DFT results

formula	symmetry	case	lab value	theory	result
KNbMoO6	P4bm	-	-	r2SCAN+rVV10	mass per unit volume 4.39 g/cc; decomposition energy (negative if stable) 45 meV/atom; crystal binding energy relative to isolated atoms 5.89 eV per atom
YCu4In	F-43m	-	-	DFT-r2SCAN	mass per unit volume 8.22 g/cc; crystal binding energy relative to isolated atoms 3.99 eV per atom; D(EF) 0.035 per eV per atom
orthorhombic WMg3N4	Pmn2_1, orthorhombic	-	-	DFT-r2SCAN	mass per unit volume 5.05 g/cc; decomposition energy (negative if stable) -153 meV/atom; crystal binding energy relative to isolated atoms 5.11 eV per atom
rock-salt scandium mononitride	Fm-3m, cubic	non-spin-polarized	ScN (cubic, Fm-3m): density = 4.21 g/cm³ (theoretical (fully dense) density); ScN (rock-salt, Fm-3m): cohesive energy = 6.7 eV per atom	DFT-r2SCAN	mass per unit volume 4.30 g/cc; crystal binding energy relative to isolated atoms 6.59 eV per atom